Calculated properties

We ran DFT (PBE) on zinc-blende Si0.5Sn0.5 (uniaxial [111] strain of +2%) (remark: doubtful: the gap is so narrow that the bands may be inverted) and found that its hole mass (harmonic mean over directions) is 0.040 m_e.
When B3Al5N8 in Pm, monoclinic is calculated with r2SCAN meta-GGA, the static permittivity is 12.9.
When Zn2SiO4 in I-42d (+4.5% shear strain between [110] and [001]) is calculated with DFT (PBE), the mean distance to the nearest neighbour is 1.747 Å, the shortest distance from Zn to its first shell of neighbours is 1.974 Å and the longest distance from Zn to its first shell of neighbours is 2.022 Å.
We ran DFT (PBEsol) on WTi4C5 in R-3m, rhombohedral (biaxially strained by -0.75% in the (0001) plane) and found that its volume is 9.9 Å³/atom.
When In2PCl in Pmn21, orthorhombic is calculated with MACE-MPA-0 (machine-learned potential) (remark: without LO-TO splitting), the top optical phonon is 254 cm-1.
We ran r2SCAN meta-GGA on Nb7MoN8 in Pmm2, orthorhombic (biaxially strained by +2.4% in the (010) plane) and found that its density of states within about 0.4 eV of the Fermi level is 0.226 states/eV per atom, its energy relative to the unstrained cell is 26.49 meV/atom and its mean in-plane stress, positive in tension is 16.24 GPa.
We ran MACE-MPA-0 (machine-learned potential) on Co3Ti2Si4 in P-3m1, trigonal and found that its lowest optical phonon at the zone centre (negative if imaginary) is 98.33 cm⁻¹.
We ran PET-OMAD-S (machine-learned potential) on YGaAlN3 in P21, monoclinic (uniaxial [010] strain of +1.6%) and found that its energy relative to the unstrained cell is 1.886 meV/atom and its uniaxial stress, positive in tension is 2.937 GPa.